We ran rev-vdW-DF2 on the elementary step SiCl3CH2CHCH2* → CH2CHCH2* + SiCl3* over (Ni,Si)-terminated NiSi(010) indexed with b < a < c (remark: DFT didn't follow the whole path) and found that its transition-state C–Si bond length for the bond being broken is 2.03 Å, its magnitude of the imaginary frequency at the transition state in the rigid-slab approximation is 56 cm^-1, its net Bader charge of the adsorbate at the transition state is -1.39 e and its zero-point energy correction to the forward activation energy is -0.06 eV.
When the SiH3-elimination step cyclo[C(CH3)(SiH3)CHCHCHCH]* → (MeCp)* + SiH3* on an Si-terminated HfSi(210) slab (cell axes ordered b < c < a) is calculated with rev-vdW-DF2, the transition-state C–Si bond length for the bond being broken is 2.80 Å, the magnitude of the imaginary frequency at the transition state in the rigid-slab approximation is 121 cm^-1, the net Bader charge of the adsorbate at the transition state is -0.81 e and the zero-point energy correction to the forward activation energy is -0.06 eV.
When the reaction SiH3CH3* → CH3* + SiH3* on Si-terminated C54-TiSi2(111) precovered with 3.7 N(CH3)2 per nm² (periodic surface cell of 1.36 square nanometres) is calculated with rev-vdW-DF2 (remark: the layer rearranges into a higher form than its reference, and a lower one may exist), the transition-state C–Si bond length for the bond being broken is 2.24 Å, the magnitude of the imaginary frequency at the transition state in the rigid-slab approximation is 284 cm^-1, the net Bader charge of the adsorbate at the transition state is -0.58 e and the zero-point energy correction to the forward activation energy is -0.07 eV.
We ran rev-vdW-DF2 on SiH3CH3(ad) → CH3(ad) + SiH3(ad) on RhSi(011) (MnP prototype, axis lengths b < a < c, Si-terminated) with Si precoverage 12.6 nm⁻² (periodic surface cell of 1.58 square nanometres) (remark: the search may have missed a lower arrangement of the layer) and found that its transition-state C–Si bond length for the bond being broken is 2.25 Å, its magnitude of the imaginary frequency at the transition state in the rigid-slab approximation is 329 cm^-1, its net Bader charge of the adsorbate at the transition state is -0.07 e and its zero-point energy correction to the forward activation energy is -0.04 eV.